Calculated properties

Compound, Functional, VBO (film − the substrate) [eV], CBO (film − the substrate) [eV]
I4/mmm Sr3Ti2O7(001)/Pm-3m LaAlO3(100) interface, r²SCAN+rVV10 with HSE06 band edges, 0.276, -1.14
P21/m Bi2In4S9(001) on Fd-3m Ge(110), r²SCAN+rVV10 with HSE06 band edges, -2.13, -0.494